Calculations on BaAuSb (P63/mmc) with HSE06 with spin-orbit coupling yield a Δk_W of the Weyl points nearest E_F (HSE06) of 0.00 Å⁻¹ and a log₁₀ of the HSE06 free-electron density n (cm⁻³) at 300 K of 19.0.